Computed values

r²SCAN gives Al2 O5 Zr1 in Cmcm a heat of formation of -3.4 eV per atom.

PET-OMAD-S (machine-learned potential) predicts that Li3 Pt1 Sn4 in P2/m (remark: doubtful: it relaxed to a cell whose proportions differ from the given one's by over 8%) has a heat of formation of -0.3 eV per atom.

rSCAN gives O5 Sn1 W1 in I4mm (remark: doubtful: it includes the strain energy of another functional's geometry) a heat of formation of -1.9 eV per atom.

GGA-PBEsol gives Ag4 Au1 In3 in P-6m2 a heat of formation of 0.0 eV per atom.

GGA-PBE predicts that a sheet of P2Te2S has a heat of formation of 0.1 eV per atom.

MACE-MPA-0 (machine-learned potential) gives Ba1 O6 Pb2 Sr1 in Pmma (Pmma ordering, 67% unlike pairs) a heat of formation of -1.9 eV per atom.

MACE-MPA-0+D3(BJ) (machine-learned potential) predicts that Ga2 Se1 Te1 in P3m1 has a heat of formation of -0.4 eV per atom.

GGA-PBE gives O6 Pb2 Ti1 Zr1 in I4mm a heat of formation of -2.4 eV per atom.

RPBE predicts that Si8 Ti3 Zr1 in Cm (remark: doubtful: it includes the strain energy of another functional's geometry) has a heat of formation of -0.5 eV per atom.

LDA predicts that ZnSiO3 in Cm (remark: doubtful: it includes the strain energy of another functional's geometry) has a heat of formation of -2.3 eV per atom. As measured, ZnSiO3 (orthorhombic, Pbca) has a formation enthalpy of -2.554 eV/atom.

MACE-MPA-0 (machine-learned potential) predicts that Hg1 N1 Sb1 Si1 in P3m1 has a heat of formation of 0.3 eV per atom.

PBE+rVV10L predicts that Mo2 S3 Se1 in P3m1 has a heat of formation of -0.9 eV per atom.

GGA-PBE gives Ge3 Si5 in R3m a heat of formation of 0.0 eV per atom.

GGA-PBE predicts that HfZr3N4 in Cmmm (remark: doubtful: it includes the strain energy of another functional's geometry) has a heat of formation of -1.9 eV per atom.

PBE+D3(BJ) predicts that emplectite CuBiS2 has a heat of formation of -0.4 eV per atom. Measurements on CuBiS2 (Pnma) find a formation enthalpy of -138.2 kJ/mol (298 K, EMF).

GGA-PBEsol predicts that Ge1 Mg1 N1 Sb1 in P3m1 has a heat of formation of -0.2 eV per atom.

GGA-PBEsol predicts that K1 La1 O6 Zr2 in P4/mmm has a heat of formation of -3.3 eV per atom.

rSCAN predicts that As1 Mg6 Sn1 in Amm2 (remark: doubtful: it includes the strain energy of another functional's geometry) has a heat of formation of -0.1 eV per atom.

GGA-PBE predicts that Cr6 Ga1 Sn5 Zr1 in P-6m2 has a heat of formation of 0.1 eV per atom.

GGA-PBEsol predicts that LaPb2TaO6 in C2/m has a heat of formation of -2.4 eV per atom.

MACE-MPA-0+D3(BJ) (machine-learned potential) gives O4 Si1 Ti1 in P2 a heat of formation of -3.0 eV per atom.

GGA-PBE predicts that Ga2 N7 Sc5 in C2/m (remark: doubtful: it includes the strain energy of another functional's geometry) has a heat of formation of -1.3 eV per atom.

vdW-DF predicts that Fe1 Mn1 Ni6 in P4/mmm (remark: doubtful: it includes the strain energy of another functional's geometry) has a heat of formation of -0.1 eV per atom.

PET-OMat-S+D3(BJ) (machine-learned potential) predicts that Al4 As3 P1 in P-43m has a heat of formation of -0.4 eV per atom.

GGA-PBE gives As1 Ga1 P1 Tl1 in R3m (remark: doubtful: it includes the strain energy of another functional's geometry) a heat of formation of -0.1 eV per atom.

GGA-PBE gives F6 V1 Zr1 in Fm-3m a heat of formation of -3.3 eV per atom.

LDA gives S1 Se1 W1 in P3m1 a heat of formation of -0.9 eV per atom.

GGA-PBE gives H1 Na1 O4 Te1 in P21/c a heat of formation of -1.1 eV per atom.

GGA-PBE predicts that As2 Ga3 P1 in P3m1 has a heat of formation of -0.4 eV per atom.

GGA-PBEsol predicts that Ag5 Zr1 in F-43m has a heat of formation of 0.1 eV per atom.

GGA-PBEsol gives C2 Cr1 Nb3 in Cm a heat of formation of -0.4 eV per atom.

PET-OMat-S (machine-learned potential) predicts that Se8 Sn3 Zr1 in R-3m has a heat of formation of -0.6 eV per atom.